crystal; symmetry; case; method; (2+/+) level relative to the valence band maximum [eV]; (2+/+) level's depth below the conduction band minimum [eV]; (+/0) level relative to the valence band maximum [eV]; (+/0) level's depth below the conduction band minimum [eV]; (0/-) level relative to the valence band maximum [eV]; (0/-) level's depth below the conduction band minimum [eV]
CdZn2S3; Cc; S on Zn's site, site 4a at 0.0 0.25 0.5; HSE06; 0.17; 2.65; 0.82; 2.00; 1.89; 0.93